Calculated properties

Compound, Symmetry, experiment, Theory, Remark, Result
ordered Hg0.5Zn0.5S, P3m1, -, GW (G0W0@PBE), -, computed energy gap 1.09 eV
SnO2, C2/c, "SnO2 (phase not stated): band gap 3.5 eV (approximate value, undoped n-type)", HSE06, -, computed energy gap 2.60 eV
La2NiSiTe6, P4/mmm, -, PET-OMat-S (machine-learned potential), without LO-TO splitting, highest-frequency Γ mode without LO–TO splitting 249 1/cm
GeTi3O8, C2, -, PBE, -, mean distance d_avg of the 4 nearest atoms from the Ti site 1.813 angstrom